DFT results

Compound; Space group; Case; Functional; Remark; Cell volume per atom [Å3/atom]
Zn4SSePo2; I-42m; +3% uniaxial strain along [110]; PET-MAD-S 1.6 (machine-learned potential); -; 26.3
hexagonal Ba-Mg-Au compound BaMgAu; P-62m, No. 189; -1.5% uniaxial strain along [11-20]; SevenNet-0 (machine-learned potential); doubtful: it relaxed to a cell whose proportions differ from the given one's by over 8%; 30.0
tetragonal ordered Zr0.5Ti0.5Pd; P4/mmm, No. 123; -; LAK; -; 17.9
La5Y3Sb8; R-3m; +2.25% biaxial strain in the (0001) plane; HSE06; -; 33.6